Task: estimate the G0W0@HSE06 (with r²SCAN's spin-orbit coupling added) result for orthorhombic Br3 I3 Rb2 [Pmn2_1, orthorhombic] (start: HSE06).
Answer: lowest direct HSE06+G0W0 bandgap with SOC 3.96 eV and difference between the lowest direct and fundamental band gaps (E_dir − Eg) from G₀W₀ on top of HSE06, including SOC 0.00 eV